Simulation summary

We ran DFT-HSE06 on a neutral vacant selenium site (site 2 of 5) in a sheet of Mo₄NbSSe₉ (30-atom supercell, referenced to the pure elements) (remark: doubtful: it includes the strain energy of another functional's geometry) and found that its defect formation energy is 2.91 eV. We ran MS-B86bl on a neutral silicon antisite on the copper site (site 3 of 5) in copper silicide Cu₅Si (Cm, #8) (in the copper-rich limit, using a cell of 36 atoms) (remark: doubtful: it includes the strain energy of another functional's geometry) and found that its defect formation energy is 0.34 eV. When a neutral Sn-on-In antisite in BaPt2InSn (P-1) (30-atom cell, from the pure elements) is calculated with MACE-MPA-0 (machine-learned potential), the defect formation energy is -0.22 eV. We ran DFT-r2SCAN on a neutral vacant niobium site in tantalum niobium nitride Ta₅NbN₃ (R3, #146) (36-atom supercell, referenced to the pure elements) and found that its defect formation energy is 2.12 eV. When a neutral germanium interstitial in CdGeO₄Zn (I2₁2₁2₁, #24) (28-atom supercell, referenced to the pure elements) is calculated with DFT-PBEsol, the defect formation energy is 2.83 eV. When a neutral Cu vacancy in Pt5Cu3 (R-3m) (32-atom cell, Cu-rich) is calculated with rMS-RPBEl (remark: doubtful: it includes the strain energy of another functional's geometry), the defect formation energy is 1.34 eV. When a neutral Cu interstitial in Cd2Zn5S6Te (R3m) (42-atom cell, from the pure elements) is calculated with MACE-MPA-0 (machine-learned potential), the defect formation energy is 1.19 eV. When a neutral vacant gallium site (site 4 of 4) in ordered Ga₀.₅Al₀.₅Se₀.₈₇₅S₀.₁₂₅ (P3m1, #156) (48-atom supercell, referenced to the pure elements) is calculated with r2SCAN+rVV10 (remark: doubtful: it includes the strain energy of another functional's geometry), the defect formation energy is 2.03 eV. When a neutral Al vacancy in Zr3CuAl3Ge2 (P-62m) (27-atom cell, from the pure elements) is calculated with r2SCAN+SOC, the defect formation energy is 1.98 eV. When a neutral arsenic antisite on the aluminum site (site 2 of 2) in ordered In₀.₃₇₅Ga₀.₂₅Al₀.₃₇₅As (P222, #16) (32-atom supercell, referenced to the pure elements) is calculated with MACE-MPA-0+D3(BJ) (machine-learned potential), the defect formation energy is 1.88 eV. When a neutral vacant nickel site (next to 2 Fe, 8 Ni and 2 Pt) in Mn-Fe-Pt-Ni compound MnFePt₂Ni₁₂ (P4/mmm, #123) (32-atom supercell, referenced to the pure elements) is calculated with DFT-r2SCAN (remark: doubtful: it includes the strain energy of another functional's geometry), the defect formation energy is 1.35 eV. We ran WC on a neutral vacant tin site in Zr-Ru-Sn compound ZrRu₂Sn (P4/mmm, #123) (32-atom supercell, referenced to the pure elements) (remark: doubtful: it includes the strain energy of another functional's geometry) and found that its defect formation energy is 4.08 eV. We ran r2SCAN+D3(BJ)-ATM+SOC on a neutral vacant silver site in Y-Pt-Ag compound YPtAg₂ (I4/mmm, #139) (36-atom supercell, referenced to the pure elements) (remark: doubtful: it includes the strain energy of another functional's geometry) and found that its defect formation energy is 0.91 eV. When a neutral antimony antisite on the phosphorus site in ordered LaPtSb₀.₅P₀.₅ (P3m1, #156) (24-atom supercell, referenced to the pure elements) is calculated with DFT-HSE06 (remark: doubtful: it includes the strain energy of another functional's geometry), the defect formation energy is 0.30 eV. When a neutral interstitial hydrogen atom in cesium cadmium vanadium chloride CsCdVCl₆ (P312, #149) (27-atom supercell, referenced to the pure elements) is calculated with PET-OMat-S (machine-learned potential), the defect formation energy is 0.76 eV. We ran DFT (LDA) on a neutral Mg-on-Cd antisite in CsMg3CdAs3 (Pmm2) (32-atom cell, from the pure elements) (remark: doubtful: it includes the strain energy of another functional's geometry) and found that its defect formation energy is -0.82 eV.